W(110) (clean surface), reaction BuSH → SBu* + H* (by S-H scission; BuSH = butanethiol), surface cell area 1.13 nm²
functional: rev-vdW-DF2//r2SCAN+rVV10
remark: not checked against measurements
reaction energy with the products still adsorbed, referenced to the separated reactants: -3.41 eV

hydroxylated m-ZrO2(-111) surface (4.5 bridging OH/nm²), reaction O-H* + Hf(OtBu)4 → O-Hf(OtBu)3* + tBuOH (Hf(OtBu)4 = tetrakis(tert-butoxo)hafnium), surface cell area 1.33 nm²
functional: rev-vdW-DF2//r2SCAN+rVV10
remark: not checked against measurements
reaction energy with the products still adsorbed, referenced to the separated reactants: -1.62 eV
net reaction energy with reactants and products at infinite separation: -1.16 eV
reaction energy from the separated reactants to the separated products, with the surface annealed: -1.36 eV
energy of desorption of the volatile product: 0.46 eV

the reaction TaI2* → TaI* + I* on N-terminated ε-TaN(10-11)
functional: RPBE//rev-vdW-DF2
remark: this method puts whole depositions too far uphill
ΔE of reaction with adsorbates at infinite separation: -0.47 eV

loss of one H atom from adsorbed SiHCl3 to the surface, forming SiCl3* and H*, on Si-terminated Mo3Si(110)
functional: optB88-vdW//rev-vdW-DF2
remark: not checked against measurements
ΔE of reaction with adsorbates at infinite separation: -0.79 eV